DFT results

At the PET-MAD-S 1.6+D3(BJ) (machine-learned potential) level, Cd2SeTe in P3m1, no. 156 shows a polycrystalline shear modulus in the Voigt-Reuss-Hill approximation of 9.10 GPa, an E_VRH of 25.52 GPa, a total energy with respect to the Pmn21 structure of 11.20 meV atom⁻¹, a ν_VRH of 0.402, a longitudinal acoustic velocity (polycrystalline average) of 3.117 km/s and a polycrystalline shear wave velocity of 1.264 km/s.
According to PET-OMat-S (machine-learned potential), SnAuScS3 in Cmcm, no. 63 has a polycrystalline shear modulus in the Voigt-Reuss-Hill approximation of 21.39 GPa, an E_VRH of 55.56 GPa, a ν_VRH of 0.299, a longitudinal acoustic velocity (polycrystalline average) of 3.684 km/s, a polycrystalline shear wave velocity of 1.974 km/s and a θD from the mean sound velocity of 230.7 K.
At the SevenNet-l3i5 (machine-learned potential) level, Ga2In3Na3N6 in P-6, no. 174 shows a polycrystalline shear modulus in the Voigt-Reuss-Hill approximation of 31.18 GPa, an E_VRH of 80.51 GPa, an elastic modulus C11 of 100.8 GPa, an elastic modulus C12 of 47.35 GPa, an elastic modulus C13 of 39.14 GPa and an elastic modulus C33 of 126.8 GPa.
According to PET-OMat-S (machine-learned potential), MgAg2SiS2TeSe in Cc has a polycrystalline shear modulus in the Voigt-Reuss-Hill approximation of 8.80 GPa, an E_VRH of 22.64 GPa, a ν_VRH of 0.286, a longitudinal acoustic velocity (polycrystalline average) of 2.687 km/s, a polycrystalline shear wave velocity of 1.471 km/s and a θD from the mean sound velocity of 161.8 K.